Computed values

r²SCAN predicts that La2MgZn5 [Cmcm] has a lanthanum 5d density of states at the Fermi energy per eV per lanthanum atom of 1.39, a lanthanum 4f density of states at the Fermi energy per eV per lanthanum atom of 0.12 and a zinc 3d density of states at the Fermi energy per eV per zinc atom of 0.009.

r²SCAN predicts that VPt2Ag [P4/mmm] has an unscreened Drude plasma energy of 5.11 eV, an energy of the lowest plasmon mode of 10.69 eV, a quasi-static Q_LSPR (−ε1/ε2) at 633 nm of 0.10, a solar absorptance at zero transmittance of 33 %, a daylight transmittance of a 10 nm film of 15 % and an average interband ε₂ between 800 and 2500 nm of 47.

r²SCAN gives CuAg4Au4 [I4/mmm] a cell volume per atom of 16.8 Å^3/atom.

r²SCAN+rVV10 predicts that Sn2SiS4 [P21/c] has an average Bader volume per Sn atom of 24.4 Å³, an average Bader volume per Si atom of 5.6 Å³ and an average Bader volume per S atom of 29.1 Å³.